First-principles data

Rb₂NaCaF₆ (Fm3̄m), pressurized to 6 GPa by SCAN+rVV10 -> atomic volume 15.1 Å^3/atom